{"formula": "trigonal ordered CdSe0.25Te0.75", "sg": "P3m1, No. 156", "xc": "PBEsol", "lattice parameter a [angstrom]": 4.522, "lattice parameter c [angstrom]": 14.80}
{"formula": "Ga4Al3As7", "sg": "P1", "case": "Se substituting for As (site 6 of 7), 1 in 14", "xc": "LDA", "lattice parameter a [angstrom]": 4.016, "b-axis length [angstrom]": 6.910, "lattice parameter c [angstrom]": 11.94, "average distance from the dopant site to its 4 nearest neighbors [angstrom]": 2.535, "volumetric strain based on volume per atom [%]": 0.892}